[LDA] Li2MgRuO4 [P2/m] (remark: doubtful: differences from other cells or methods may come from unequal k-meshes, smearings or other settings): maximum site-projected spin moment = 1.371 μB
[r2SCAN] PuOF [P4/nmm, no. 129]: maximum site-projected spin moment = 4.971 μB
[r2SCAN] CoCrO4 [Cmcm], (110) surface, 4.5 Å film: maximum site-projected spin moment = 2.612 μB
[HISS] Ta₂Mo₂Se₅Te₃ [P3m1, no. 156]: maximum site-projected spin moment = 0.552 μB
[PBEsol] NiGaAlO4 [Imma] (remark: not the ground state): maximum site-projected spin moment = 1.550 μB
[r2SCAN+rVV10] In₁₅FeP₁₆ [I-43m, no. 217]: maximum site-projected spin moment = 3.587 μB
[rev-vdW-DF2+SOC] Ce₂GeBr₂ [P-3m1, no. 164]: maximum site-projected spin moment = 0.766 μB, maximum absolute m_orb over all atomic sites = 0.658 μB
[BEEF-vdW] trirutile Cr₂WO₆ (remark: not the ground state): maximum site-projected spin moment = 2.773 μB; vs measured: ordered moment 2.14 μB (for Cr, 4.2 K)
[r2SCAN+rVV10] Cs₂LiYI₆ [Fm-3m, no. 225], neutral cesium monovacancy, periodic cell with 40 atoms: maximum site-projected spin moment = 0.036 μB
[LDA] Cu₂O [Pn-3m, no. 224], antimony on the copper site, 1 out of 16: maximum site-projected spin moment = 0.001 μB
[HSE06] TiIrCoSi [F-43m, no. 216], (110) slab, 8.3 Å thick film (remark: not the ground state): maximum site-projected spin moment = 1.758 μB
[r2SCAN+rVV10] α-TeVO₄ [P2₁/c, no. 14], (001) slab, 6.0 Å thick film: maximum site-projected spin moment = 0.762 μB
[HSE06] AgIn₃As₂Te₂ [P-4m2, no. 115], tin on the indium site (next to 2 As and 2 Te), 1 out of 12: maximum site-projected spin moment = 0.061 μB
[r2SCAN] Na₂OsRuF₁₂ [C2, no. 5]: maximum site-projected spin moment = 2.281 μB
[r2SCAN] Cd4Al6O12Te [I-43m], neutral Cd vacancy, 46-atom cell: maximum site-projected spin moment = 0.574 μB
[PBEsol] MgNiP2O7 [C2]: maximum site-projected spin moment = 1.620 μB
[N12-SX] Mg₄VO₅ [I4/m, no. 87], (001) slab, 6.4 Å thick film (remark: not the ground state): maximum site-projected spin moment = 2.621 μB
[LDA] Rb₂ThPbS₄ [P2/m, no. 10], neutral lead-on-thorium antisite, periodic cell with 32 atoms: maximum site-projected spin moment = 0.000 μB
[HISS] RuTlF₆ [R-3m, no. 166]: maximum site-projected spin moment = 1.978 μB
[MS-B86bl] VTaO₄ [P2/c, no. 13]: maximum site-projected spin moment = 1.844 μB
[HSE12] Rh5PtNi2 [I4/mmm]: maximum site-projected spin moment = 1.413 μB
[LDA] CrPS₃Te [C2/m, no. 12], sheet, thickness 1 layer: maximum site-projected spin moment = 2.610 μB
[HSE06] CrSCl [Pmmn], sheet, 2 layers: maximum site-projected spin moment = 2.839 μB
[HSE06] YTiF₆ [Fm-3m, no. 225], (001) slab, 4.1 Å thick film: maximum site-projected spin moment = 0.742 μB
[HSE06] CoAs₂O₆ [P-31m, no. 162], (10-11) slab, 6.1 Å thick film (remark: not the ground state): maximum site-projected spin moment = 2.698 μB
[HSE12s] Sr₂Ru₂O₇ [I4₁/amd, no. 141], nitrogen on the oxygen site (next to 4 Sr), 1 out of 28: maximum site-projected spin moment = 1.819 μB
[r2SCAN] alpha-Cu₃V₂O₈, beryllium on the copper site (5-fold site), 1 out of 6: maximum site-projected spin moment = 0.707 μB
[HSE06] SrFeO₂Cl [C2/m, no. 12], (110) slab, 10.8 Å thick film (remark: not the ground state): maximum site-projected spin moment = 4.028 μB
[AM05] La2WO6 [P21/c], Cl substituting for O (site 2 of 3), 4.17% Cl (remark: doubtful: differences from other cells or methods may come from unequal k-meshes, smearings or other settings): maximum site-projected spin moment = 0.507 μB
[r2SCAN] AgBC₄N₄ [P-43m, no. 215], lutetium on the silver site, 1 out of 4 (remark: doubtful: differences from other cells or methods may come from unequal k-meshes, smearings or other settings): maximum site-projected spin moment = 0.164 μB
[EV93] TlMnCl₃ [Pnma, no. 62]: maximum site-projected spin moment = 4.503 μB; vs measured: TlMnCl3 (phase not stated): ordered moment 4.7 μB (for Mn, 4.2 K, neutron diffraction)
[r2SCAN] SrMnTeO₆ [P312, no. 149], (11-20) slab, 7.6 Å thick film: maximum site-projected spin moment = 2.616 μB